Simulation summary

| crystal | space group | functional | result |
|---|---|---|---|
| cubic Cd4Te3Se | P-43m, No. 215 | PBE+D3(BJ) | Voigt–Reuss–Hill shear modulus 12.08 GPa; aggregate Young's modulus Y (VRH) 33.05 GPa; ΔH_mix relative to CdTe (F-43m) and CdSe (F-43m) 9.379 meV/atom; Hill-averaged Poisson ratio 0.368; aggregate compressional wave velocity VP 3.199 km s⁻¹; vt (polycrystal) 1.464 km s⁻¹ |
| monoclinic Ti4N4SO | Cm, No. 8 | MACE-MPA-0+D3(BJ) (machine-learned potential) | Voigt–Reuss–Hill shear modulus 16.94 GPa; aggregate Young's modulus Y (VRH) 41.89 GPa; highest Gamma-point phonon wavenumber of the calculated cell 751.2 cm^-1 |
| rhombohedral Mn3Fe4 | R-3m, No. 166 | MEAM (force field) | Voigt–Reuss–Hill shear modulus 74.43 GPa; aggregate Young's modulus Y (VRH) 191.6 GPa; elastic tensor component C11 267.8 GPa; elastic tensor component C12 95.31 GPa; elastic tensor component C13 84.27 GPa; elastic tensor component C33 288.0 GPa |
| rock-salt ScN | Fm-3m | PET-OMAD-S+D3(BJ) (machine-learned potential) | Voigt–Reuss–Hill shear modulus 175.5 GPa; aggregate Young's modulus Y (VRH) 409.4 GPa; elastic tensor component C11 450.2 GPa; elastic tensor component C12 81.76 GPa; elastic tensor component C44 169.8 GPa; Hill-averaged Poisson ratio 0.167 |
| monoclinic Cd4P6ICl | C2, No. 5 | PET-OMAD-S (machine-learned potential) | Voigt–Reuss–Hill shear modulus 23.08 GPa; aggregate Young's modulus Y (VRH) 59.44 GPa; highest Gamma-point phonon wavenumber of the calculated cell 451.8 cm^-1; Hill-averaged Poisson ratio 0.288; aggregate compressional wave velocity VP 3.991 km s⁻¹; vt (polycrystal) 2.179 km s⁻¹ |
| tetragonal cadmium diphosphide (CdP2) | I4_122, No. 98 | PET-OMat-S+D3(BJ) (machine-learned potential) | Voigt–Reuss–Hill shear modulus 24.47 GPa; aggregate Young's modulus Y (VRH) 62.83 GPa; elastic tensor component C11 53.24 GPa; elastic tensor component C12 40.63 GPa; elastic tensor component C13 39.98 GPa; elastic tensor component C33 107.0 GPa |
| triclinic Ge2Se3S | P1, No. 1 | MACE-MPA-0 (machine-learned potential) | Voigt–Reuss–Hill shear modulus 7.68 GPa; aggregate Young's modulus Y (VRH) 18.96 GPa; highest Gamma-point phonon wavenumber of the calculated cell 358.4 cm^-1 |
| monoclinic Nb2Cr2CN | P2_1/m, No. 11 | MACE-MPA-0 (machine-learned potential) | Voigt–Reuss–Hill shear modulus 139.3 GPa; aggregate Young's modulus Y (VRH) 361.8 GPa; Hill-averaged Poisson ratio 0.299; aggregate compressional wave velocity VP 8.004 km s⁻¹; vt (polycrystal) 4.287 km s⁻¹; elastic Debye temperature θD 630.9 K |
| La4Pt4Bi3Sb | P-43m | r²SCAN | Voigt–Reuss–Hill shear modulus 33.61 GPa; aggregate Young's modulus Y (VRH) 89.23 GPa; highest Gamma-point phonon wavenumber of the calculated cell 157.1 cm^-1; ΔH_mix relative to LaPtBi (F-43m) and LaPtSb (F-43m) 0.023 meV/atom; Hill-averaged Poisson ratio 0.328; aggregate compressional wave velocity VP 3.538 km s⁻¹ |
| trigonal Ge7Si5 | P3m1, No. 156 | GFN1-xTB (tight binding) | Voigt–Reuss–Hill shear modulus 36.24 GPa; aggregate Young's modulus Y (VRH) 93.58 GPa; elastic tensor component C11 130.1 GPa; elastic tensor component C12 55.02 GPa; elastic tensor component C13 39.36 GPa |
| tetragonal Pt2NiCu9 | P4/mmm, No. 123 | SevenNet-0 (machine-learned potential) | Voigt–Reuss–Hill shear modulus 48.36 GPa; aggregate Young's modulus Y (VRH) 132.0 GPa; elastic tensor component C11 202.2 GPa; elastic tensor component C12 141.9 GPa; elastic tensor component C13 142.9 GPa; elastic tensor component C33 202.5 GPa |
| cubic FeIn2O4 | Fd-3m, No. 227 | SevenNet-0 (machine-learned potential) | Voigt–Reuss–Hill shear modulus 39.97 GPa; aggregate Young's modulus Y (VRH) 108.5 GPa; elastic tensor component C11 162.7 GPa; elastic tensor component C12 108.7 GPa; elastic tensor component C44 51.95 GPa; Hill-averaged Poisson ratio 0.357 |
| HfZrCoNi3Si4 | P2 | SevenNet-l3i5 (machine-learned potential) | Voigt–Reuss–Hill shear modulus 55.91 GPa; aggregate Young's modulus Y (VRH) 152.9 GPa; highest Gamma-point phonon wavenumber of the calculated cell 485.9 cm^-1; ΔH_mix relative to Hf2CoNi3Si4 (C222) and Zr2CoNi3Si4 (C222) -0.613 meV/atom; Hill-averaged Poisson ratio 0.367; aggregate compressional wave velocity VP 5.966 km s⁻¹ |
| monoclinic Zr3Ti3V2C4N4 | P2/m, No. 10 | MACE-MPA-0 (machine-learned potential) | Voigt–Reuss–Hill shear modulus 149.8 GPa; aggregate Young's modulus Y (VRH) 376.7 GPa; highest Gamma-point phonon wavenumber of the calculated cell 679.9 cm^-1; ΔH_mix relative to Ti3VC2N2 (R-3m) and Zr3VC2N2 (R-3m) 41.90 meV/atom |
| SnSi | Imm2 | r2SCAN+rVV10 | Voigt–Reuss–Hill shear modulus 31.68 GPa; aggregate Young's modulus Y (VRH) 80.81 GPa; ΔE_mix vs. I4/mmm Si and I4/mmm Sn 110.7 meV/atom |
| A15 Ta3Au | - | GGA-PBE | Voigt–Reuss–Hill shear modulus 69.75 GPa; aggregate Young's modulus Y (VRH) 187.8 GPa; elastic tensor component C11 392.1 GPa; elastic tensor component C12 108.4 GPa; elastic tensor component C44 41.50 GPa; Hill-averaged Poisson ratio 0.346 |